scalar-relativistic PBE0 predicts that the isolated neutral Ne–Cd diatomic system (lowest electronic state found, head-on collision, by centre-of-mass energy) (remark: not checked against measurements) has a minimum internuclear distance at a collision energy of 1000 eV of 0.4922 angstrom and a minimum internuclear distance at a collision energy of 3000 eV of 0.3231 angstrom.

scalar-relativistic LDA predicts that the isolated neutral Te–I diatomic system (lowest electronic state found, head-on collision, by centre-of-mass energy) (remark: not checked against measurements) has a minimum internuclear distance at a collision energy of 1 eV of 2.078 angstrom, a minimum internuclear distance at a collision energy of 3 eV of 1.999 angstrom, a minimum internuclear distance at a collision energy of 10 eV of 1.830 angstrom, a minimum internuclear distance at a collision energy of 30 eV of 1.597 angstrom, a minimum internuclear distance at a collision energy of 100 eV of 1.288 angstrom and a minimum internuclear distance at a collision energy of 300 eV of 1.015 angstrom.

scalar-relativistic PBE0 predicts that the isolated neutral K–Br diatomic system (lowest electronic state found, head-on collision, by centre-of-mass energy) (remark: not checked against measurements) has a minimum internuclear distance at a collision energy of 1000 eV of 0.536 angstrom and a minimum internuclear distance at a collision energy of 3000 eV of 0.3646 angstrom.

scalar-relativistic Hartree-Fock gives the isolated neutral V–Br diatomic system (lowest electronic state found, head-on collision, by centre-of-mass energy) (remark: not checked against measurements) a minimum internuclear distance at a collision energy of 1000 eV of 0.551 angstrom and a minimum internuclear distance at a collision energy of 3000 eV of 0.3844 angstrom.